First-principles data

low-density amorphous InGaZnO4 (5.53 g/cm³), In atom (neighbours O at 2.04, 2.17, 2.28, 2.45 and 2.47 Å; nearest metal Zn at 2.80 Å; 2.12 Å from the defect) with the most spin in its sphere at an O vacancy holding one H (charge 0; as H on metal; the missing O was bonded to 1 In and 2 Zn; nearest metals Zn at 1.3 Å, Zn at 2.1 Å, In at 2.1 Å, Ga at 3.1 Å and Zn at 3.7 Å)
functional: r²SCAN
remark: a learned potential made the glass; it may ionize in a larger cell; this form is never the stable one in HSE06
net s spin on the atom (in its PAW sphere): 0.125 electrons
net p spin on the atom (in its PAW sphere): 0.058 electrons
net d spin on the atom (in its PAW sphere): 0.005 electrons

a-In–Ga–Zn–O with cation ratio In:Ga:Zn = 2:1:3, O atom (neighbours Zn at 2.02 Å (which has 4 O), In at 2.21 Å (5 O), In at 2.21 Å (4 O), In at 2.23 Å (6 O); 3.27 Å from the defect) at an O vacancy (charge +1; the missing O was bonded to 2 In and 2 Zn; nearest metals Zn at 2.0 Å, In at 2.0 Å, In at 2.4 Å, Zn at 2.8 Å and In at 3.4 Å)
functional: r²SCAN
remark: a learned potential made the glass; it may ionize in a larger cell; this form is never the stable one in HSE06
net s spin on the atom (in its PAW sphere): 0.011 electrons
net p spin on the atom (in its PAW sphere): 0.052 electrons

amorphous gallium-zinc oxide (1:1 Ga:Zn), Ga atom (neighbours O at 1.84, 1.85, 1.89 and 1.89 Å; nearest metal Zn at 2.76 Å; 3.62 Å from the defect) at interstitial H (charge 0; as H on metal; nearest metals Zn at 1.8 Å, Zn at 1.9 Å, Zn at 3.0 Å, Ga at 3.2 Å and Zn at 3.3 Å)
functional: HSE06 on r2SCAN geometries
remark: a learned potential made the glass; the structure isn't a minimum in HSE06; this form is never the stable one in HSE06
net s spin on the atom (in its PAW sphere): -0.001 electrons
net p spin on the atom (in its PAW sphere): -0.001 electrons
net d spin on the atom (in its PAW sphere): 0.002 electrons

amorphous gallium-zinc oxide (1:5 Ga:Zn), H atom (neighbours Zn at 1.77 Å (which has 4 O), Zn at 1.83 Å (3 O); nearest O at 2.49 and 2.50 Å) with the most spin in its sphere at interstitial H (charge 0; as H on metal; nearest metals Zn at 1.8 Å, Zn at 1.8 Å, Zn at 2.6 Å, Zn at 2.7 Å and Zn at 3.1 Å)
functional: r²SCAN
remark: a learned potential made the glass; the structure isn't a minimum in HSE06; this form is never the stable one in HSE06
net s spin on the atom (in its PAW sphere): 0.162 electrons

amorphous gallium-zinc oxide (5:1 Ga:Zn), Ga atom (neighbours O at 1.82, 1.84, 1.85 and 1.85 Å; nearest metal Ga at 3.09 Å; 3.67 Å from the defect) at an O vacancy holding one H (charge 0; as H on metal; the missing O was bonded to 3 Ga; nearest metals Ga at 1.6 Å, Ga at 1.8 Å, Ga at 2.3 Å, Ga at 3.4 Å and Ga at 3.5 Å)
functional: LAK on r2SCAN geometries
remark: a learned potential made the glass; this form is never the stable one in HSE06
net s spin on the atom (in its PAW sphere): 0.003 electrons
net p spin on the atom (in its PAW sphere): 0.003 electrons
net d spin on the atom (in its PAW sphere): 0.001 electrons

a-In–Ga–Zn–O with cation ratio In:Ga:Zn = 5:1:6, O atom (neighbours Zn at 1.95 Å (which has 4 O), Zn at 2.06 Å (4 O), In at 2.14 Å (4 O), In at 2.24 Å (6 O); 2.94 Å from the defect) at an O vacancy (charge +1; the missing O was bonded to 2 In and 1 Ga; nearest metals Ga at 1.6 Å, In at 2.0 Å, Zn at 3.2 Å, Zn at 3.3 Å and In at 3.3 Å)
functional: r²SCAN
remark: a learned potential made the glass; this form is never the stable one in HSE06
net s spin on the atom (in its PAW sphere): 0.003 electrons
net p spin on the atom (in its PAW sphere): 0.058 electrons

a-Ga2O3, H atom (neighbours Ga at 1.79 Å (which has 4 O); nearest O at 1.94 and 2.21 Å) at interstitial H (charge 0; as H on metal; nearest metals Ga at 1.8 Å, Ga at 2.5 Å, Ga at 2.5 Å, Ga at 2.8 Å and Ga at 3.0 Å)
functional: r²SCAN
remark: a learned potential made the glass; this form is never the stable one in HSE06
net s spin on the atom (in its PAW sphere): 0.243 electrons